We ran LAK on r2SCAN geometries on an O atom (neighbours Ga at 1.89 Å (which has 4 O), Zn at 1.99 Å (4 O), Ga at 2.10 Å (4 O), In at 2.25 Å (5 O); 2.25 Å from the defect) at an O vacancy (charge +1; the missing O was bonded to 1 In, 1 Ga and 2 Zn; nearest metals Ga at 1.8 Å, Zn at 2.0 Å, In at 2.3 Å, Zn at 2.6 Å and Ga at 3.5 Å) in low-density a-InGaZnO4 (ρ = 5.53 g/cm³) (remark: not checked against measurements; a learned potential made the glass; this form is never the stable one in HSE06) and found that its isotropic ¹⁷O hyperfine coupling is -70.7 MHz, its principal ¹⁷O hyperfine value (smallest in size) is -62.4 MHz, its principal ¹⁷O hyperfine value (middle in size) is -62.7 MHz and its principal ¹⁷O hyperfine value (largest in size) is -87.0 MHz.
When an O atom (neighbours Ga at 1.80 Å (which has 3 O), Zn at 1.87 Å (4 O), Zn at 1.94 Å (4 O); 1.63 Å from the defect) at an O vacancy (charge +1; the missing O was bonded to 1 Ga and 2 Zn; nearest metals Ga at 1.5 Å, Zn at 2.1 Å, Zn at 2.2 Å, Ga at 2.9 Å and Ga at 3.2 Å) in amorphous oxide of Ga and Zn in the atomic ratio 1:1 is calculated with LAK on r2SCAN geometries (remark: not checked against measurements; a learned potential made the glass; this form is never the stable one in HSE06), the isotropic ¹⁷O hyperfine coupling is -61.4 MHz, the principal ¹⁷O hyperfine value (smallest in size) is -48.9 MHz, the principal ¹⁷O hyperfine value (middle in size) is -49.3 MHz and the principal ¹⁷O hyperfine value (largest in size) is -85.9 MHz.